DFT results

Q: What does DFT-HSE06 give for an N dangling bond (backed by three Ga) near the interface of Al2SiO5 on GaN(0001) (1.1 Å into the GaN from interface 2, the N face, (000-1), of GaN against Al2SiO5, total charge 0, reaction: N-H + H′2 → N-H′ + HH′) (remark: one path at one site in one model; not checked against measurements)?
A: The forward barrier is 1.57 eV, the reverse barrier is 1.57 eV and the reaction energy (final less initial state) is 0.00 eV.

Q: What does rev-vdW-DF2 on r²SCAN+rVV10 geometries give for the reaction Mg-O + NH3 → Mg-NH2 + H-O of one molecule with one Mg-O bond in a-MgSiO3 (lowest found in a search over such bonds) (remark: barely checked against measurements; a learned potential made the glass; probably about 0.2 eV too low, to judge by coupled cluster on molecules; the search is unsure in glasses with a metal; the attacked bond doesn't fully break)?
A: The transition-state energy (relative to the free gas and the empty glass) is 0.03 eV.

Q: What does PBEsol (partly with r²SCAN force constants) + T-matrix give for Pd(Zn) in wurtzite zinc monoxide [P63mc, hexagonal] (charge +1, 3 unpaired electrons) (remark: not checked against measurements; the defect's scattering is probably a little low; a charged defect's resonance can depend on the cell's size; leaves out scattering by the defect's spin or reorientation)?
A: The lowest resonant phonon-scattering frequency (sharp or broad, from the scattering phase shifts) is 1.9 THz.

Q: What does optB88-vdW//rev-vdW-DF2 give for the dissociation of adsorbed CCCH(O)O into adsorbed CCCHO and O on Ir(100) (remark: not checked against measurements)?
A: The reaction energy (each species adsorbed separately) is -0.78 eV.

Task: estimate the DFT-HSE06 result for Nb(Ga) in β-gallium sesquioxide [C2/m, monoclinic] (charge +1, spin 1/2, on the Ga site with 6 O at a mean 2.00 Å, about Cs symmetry, nucleus: Ga with 4 O at 1.82 to 1.85 Å, 3.35 Å from the atom with the most spin, mean of 2 alike).
Answer: quadrupole coupling eQVzz/h of ⁶⁹Ga 16.4 MHz, field-gradient asymmetry η 0.23, net spin on the atom (in its Voronoi cell) 0.005 electrons, net s spin on the atom (in its PAW sphere) 0.003 electrons, net p spin on the atom (in its PAW sphere) 0.003 electrons and net d spin on the atom (in its PAW sphere) 0.001 electrons

Q: What does DFT-HSE06 give for H interstitial near the o-Hf0.5Zr0.5O2(100)/a-Al2O3 interface (6.4 Å into the orthorhombic Hf0.5Zr0.5O2 from interface 1, bonded to 1 O at charge +1, bonded to 1 Hf + 2 Zr at charge -1) (remark: one site in one model; a metastable level; the H stays a proton, with its electrons on the stack's own atoms; this method missed its lab check)?
A: The transition level above valence band of amorphous Al2O3 (0/-1) is 2.42 eV and the transition level below conduction band of amorphous Al2O3 (0/-1) is 3.02 eV.

Q: What does DFT-PBEsol give for Tm-doped antipolar orthorhombic Pbca Hf0.5Zr0.5O2 with 18.8% Tm on the cation sites and 4.69% charge-compensating O vacancies on the O sites (stress-free, one quasi-random Hf13Zr13Tm6O61 cell) (remark: not checked against measurements; the polar phase is strongly distorted; a more distorted form of the stress-free antipolar phase is lower)?
A: The energy relative to the polar Pca21 phase is -0.7 meV per formula unit.

Task: estimate the ωB97X-D3(BJ) result for the transition state of the gas-phase protolysis Ti(N(CH3)2)2Cl2 + HI → Ti(N(CH3)2)Cl2I + HN(CH3)2 (singlet path).
Answer: Ti-N distance (breaking bond) 1.91 Å, Ti-N Mayer bond order (breaking bond) 0.90, H-I distance (breaking bond) 1.74 Å, H-I Mayer bond order (breaking bond) 0.79, Ti-I distance (forming bond) 4.23 Å and Ti-I Mayer bond order (forming bond) 0.07

Task: estimate the DD-r²SCAN result for the O(i)-Zr(Si) complex in α-quartz silicon(IV) oxide [P3221, trigonal] (net spin 1 μB at charge +1 and 0 μB at charge 0) (remark: it has rearranged away from the named sites; such values missed their lab check).
Answer: vertical emission energy if radiative (electron capture at charge +1) 4.09 eV, vertical photoionization energy (electron release from charge 0) 9.39 eV, vertical emission energy if radiative (hole capture at charge 0) 1.19 eV and vertical photoionization energy (hole release from charge +1) 6.49 eV

Task: estimate the B3LYP-D4/C-PCM with 12 explicit outer waters result for [ReO3(H2PO4)(H2O)2](aq) (octahedral, singlet, ligand bound by 1 phosphoryl O, protonated at phosphoryl O ×2; ligand, in any protonation state: phosphate).
Answer: mean bond length from Re to the ligand's phosphoryl O 2.045 Å, mean bond length from Re to oxo 1.722 Å, mean bond length from Re to water 2.217 Å, number of hydrogen bonds donated to the outer waters 4 and number of hydrogen bonds accepted from the outer waters 5

Q: What does ωB97M-V/C-PCM//B3LYP-D4 give for the aqueous cleavage of the Al-N bond of Al(OH)2(H2O)-NHAl(OH)2(H2O) (a cluster model of AlN) by oxalic acid (3 further explicit waters, etchant at 1 mol/L, a path on which the metal first binds the new group) (remark: this method missed its lab check; no saddle was found, so a constrained structure stands in for it; includes the metal's uptake of water; the metal may hold too few waters; forms with a further bridge, which can be much lower, were left out)?
A: The Gibbs energy of the second transition state relative to the separated reactants (Al-O forms, 25 °C) is -27.7 kJ/mol.

Task: estimate the DFT-r2SCAN result for Ag substituting for Cu at the Σ5 (210)[001] symmetric tilt grain boundary in fcc Cu (one Ag atom per 0.14 nm² of boundary, pulled along its normal at 0 K with the lateral lattice held, 30-site bicrystal 3.6 Å across at its narrowest with boundaries 12 Å apart, strain counted from the clean bicrystal's length, tension positive).
Answer: normal stress (at 0% strain) -5.4 GPa, normal stress (at 3% strain) 0.5 GPa, normal stress (at 6% strain) 5.6 GPa, normal stress (at 9% strain) 9.5 GPa, normal stress (at 12% strain) 12.6 GPa and normal stress (at 15% strain) 14.8 GPa

Q: What does HSE06 (partly with r²SCAN force constants) + T-matrix and Boltzmann transport give for B(Zr) in baddeleyite (zirconium(IV) oxide) (charge -1, B relaxed off the site, like an interstitial beside a vacancy, no free-carrier scattering, 1e20 defects/cm³, averaged over directions) (remark: the same calculation in r2SCAN missed its lab check on dopants that give free carriers; the defect's scattering is probably a little low; the host's anharmonic force constants fit less well than usual)?
A: The added thermal resistivity at 300 K is 26 m K/kW.

Task: estimate the DFT-r2SCAN result for Re on Mo's site in 2H-MoS2 [P63/mmc] (net spin 0 μB at charge +1 and 1 μB at charge 0) (remark: such barriers missed their lab check, and real ones can be far lower).
Answer: classical capture barrier from the configuration-coordinate curves (hole capture at charge 0) 0.37 eV

Q: What does LAK on r²SCAN geometries give for the 14 Ga atoms in a-InGaZnO (In:Ga:Zn = 2:1:2) (defect-free, quenched sample 5) (remark: such values missed their lab check; a learned potential made the glass)?
A: The mean size of the quadrupole coupling C_Q of ⁷¹Ga (over all) is 16.3 MHz, the mean size of the quadrupole coupling C_Q of ⁷¹Ga (over the 11 bonded to 4 O) is 16.9 MHz and the mean size of the quadrupole coupling C_Q of ⁷¹Ga (over the 3 bonded to 5 O) is 14.5 MHz.

Task: estimate the detailed balance with unit sticking on optB88-vdW//rev-vdW-DF2 result for CH4 on the Al-terminated (110) surface of D0₂₃ ZrAl3 (remark: the same calculation in rev-vdW-DF2 missed its lab check on binding energies).
Answer: log10 of the desorption rate constant in s⁻¹ (200 °C) 11.0, log10 of the desorption rate constant in s⁻¹ (300 °C) 11.1 and log10 of the desorption rate constant in s⁻¹ (400 °C) 11.1

Q: What does DFT-r2SCAN give for an O atom (bonded to 1 Ga and 2 Zn; 3.72 Å from the defect) at interstitial H (charge -1; as a hydroxyl; nearest metals Zn at 2.3 Å, Zn at 2.5 Å, Zn at 2.6 Å, Zn at 2.6 Å and Ga at 2.8 Å) in amorphous oxide of Ga and Zn in the atomic ratio 1:1 (remark: not checked against measurements; a learned potential made the glass; metals trap two of the electrons; without the cell's charged background, about 0.2 eV higher per unit of positive charge; with the core hole its sign may differ)?
A: The initial-state O 1s binding-energy shift (relative to its element's mean in the defect-free film) is -0.30 eV and the initial-state O 1s binding-energy shift (relative to the same atom without the defect) is -0.01 eV.

Task: estimate the DFT-PBEsol result for cobalt metal (Co) [P63/mmc, hexagonal] (in tension along [10-11], other stresses relaxed) (remark: this method missed its lab check).
Answer: ideal tensile strength (first peak of the true stress) 17.7 GPa and ratio of the ideal strength to the Young's modulus 0.059

Q: What does r²SCAN molecular dynamics give for the recoil ejection of HfF5 from the surface of reconstructed, initially unterminated m-HfO2(001) with 2 F substituting for each O (8.5 per nm²) (kick along the outward normal to the group HfF5 as a whole with ligands that it shared with its neighbours, which has 1 Hf-O, 1 Hf-F and 5 F-Hf bonds to the surface and whose Hf lies 1.57 Å below the highest atom, 1.06 nm² cell at 0 K, one trajectory after a recoil of 9.425 eV, the departing fragment being the kicked atoms with any ligands that hung on them, less any that have broken away) (remark: may be off, as the trajectory didn't conserve energy well)?
A: The greatest force pulling the departing fragment back is 5.72 eV/Å and the rise of the departing fragment at the greatest force is 0.49 Å.

Task: estimate the r²SCAN+rVV10 result for the reaction SiH3(g) + H* → SiH4(g) (abstraction by a radical) at a surface Ge atom on H-passivated Ge(001)-(2×1) (2.56 nm² cell) (remark: this method missed its lab check on barriers; no saddle was found).
Answer: activation barrier (from the start of the path) 0.00 eV and overall barrier (largest rise from any state to a later one, desorption included) 0.23 eV

Task: estimate the TASK result for carbon substituting for oxygen near the interface of amorphous SiO2 on amorphous InGaZnO4 (2.5 Å into the amorphous InGaZnO4 from interface 2) (remark: one site in one model; includes a wider rearrangement of the stack; an unsure charge correction; the same calculation in HSE06 missed its lab check).
Answer: transition level above valence band of amorphous InGaZnO4 (+6/+4) 1.35 eV

Task: estimate the DFT-r2SCAN result for Au at the Cu(111)/α-quartz SiO2(0001) coincidence interface with O-terminated SiO2 (one solute atom per 0.66 nm², matched at 4:1 surface cells, rotated by 0°, SiO2 strained by 2.8% and 2.8%) (remark: not checked against measurements; an idealized interface, with no sites tried inside the SiO2).
Answer: segregation energy from a substitutional site in bulk Cu (negative if bound) (most stable site) -0.22 eV

Q: What does DFT-PBEsol give for one Nb adatom at the triangular-microfaceted B step of the Pt(111) surface (remark: the adatom is metastable, as it's lower once it enters or rearranges the surface)?
A: The distance to the nearest Pt atom (at the step's foot) is 2.50 Å, the Bader charge (at the step's foot) is 1.41 e and the magnitude of its Hirshfeld spin moment (at the step's foot) is 0.00 μB.

Q: What does DFT-r2SCAN give for Si on Al's site next to a vacancy of N in wurtzite AlN [P63mc] (net spin 1 μB at charge -1 and 0 μB at charge -2, in a metastable form at charge -2) (remark: one charge is never the lowest (negative U))?
A: The mass-weighted displacement ΔQ between the charge states (-1/-2) is 1.26 amu^½ Å and the largest displacement of an atom between the charge states (-1/-2) is 0.11 Å.

Task: estimate the rev-vdW-DF2 result for near-surface H diffusion into the Al-terminated Al3Ti(110) slab (1.4 H atoms/nm², from its most stable site up to 2.15 Å deep to that 2.15 to 5 Å deep) (remark: not checked against measurements).
Answer: overall barrier (without zero-point energy) 0.19 eV, zero-point correction to the barrier 0 eV and rate prefactor (300 °C) 7.8e+12 s⁻¹

Task: estimate the DFT-r2SCAN result for P(Al) in luzonite-type Ga0.75Al0.25As (an ordered alloy).
Answer: Bader charge of the P atom (defect charge +2) -0.11 e, Bader charge of the P atom (defect charge +1) -0.02 e, Bader charge of the P atom (defect charge 0) -0.16 e and Bader charge of the P atom (defect charge -1) -0.18 e

Task: estimate the HSE06 on r²SCAN geometries result for an O atom (bonded to 4 In; 2.70 Å from the defect) at interstitial H (charge +1; as a hydroxyl; nearest metals In at 2.5 Å, In at 2.7 Å, In at 2.9 Å, In at 3.0 Å and In at 3.1 Å) in amorphous oxide of In and Ga in the atomic ratio 3:1 (remark: such values missed their lab check; a learned potential made the glass).
Answer: quadrupole coupling C_Q of ¹⁷O 1.27 MHz

Task: estimate the rev-vdW-DF2 result for CH3CH2OH* dissociation to CH2CH2OH* + H* on CH2CHCH2/Ru(0001) with 2.9 CH2CHCH2 species/nm² (1.02 nm² cell) (remark: this method missed its lab check on clean surfaces' barriers; it binds differently on the clean surface).
Answer: energy of the transition state less that on the clean surface, both relative to the gas 0.47 eV

Task: estimate the r²SCAN on HSE06 geometries result for the V(N)-Ca(Ga) complex in wurtzite gallium mononitride (charge +1, spin 1/2, about Cs symmetry, nucleus: N with 4 Ga at 1.90 to 1.97 Å, 1.9 Å from the atom with the most spin, mean of 2 alike).
Answer: quadrupole coupling eQVzz/h of ¹⁴N 0.77 MHz and net spin on the atom (in its Voronoi cell) 0.034 electrons

Q: What does HSE06-D3(BJ)//r²SCAN+rVV10 give for the reaction In(PEt3)* + PEt3(g) → In(PEt3)2* at a top In atom (originally bonded to 6 F) on InF3(01-12) (1.17 nm² cell) (remark: not checked against measurements; a state may be metastable; crowded by its periodic images)?
A: The reaction energy of the ligand's uptake is -0.44 eV.

Q: What does LAK give for Hf-site Sc in O-enriched Mo(110)/m-HfO2(010)/Mo(110) (+5.6 O/nm²) (3.2 Å from the electrode's outer plane at interface 1, in the monoclinic HfO2, at a site bonded to 7 O, 9.4×10¹³ per cm²) (remark: one site in one model; another form of the defect shifts it differently; only its sign was checked against measurements)?
A: The shift of the electron barrier (positive if the effective work function rises) is 0.21 eV.

Task: estimate the HSE06 (relaxed in HSE06) result for interstitial Cl in amorphous In-Ga oxide (In:Ga = 2:1) (mean over sites, Fermi level at the conduction band minimum, against ½Cl2) (remark: a learned potential made the glass; not checked against measurements).
Answer: formation energy (charge -1) -0.29 eV